Calculated properties

According to r²SCAN, BaGaO(BO3) [P-6] has a net magnetization of 0.00 Bohr magnetons per atom.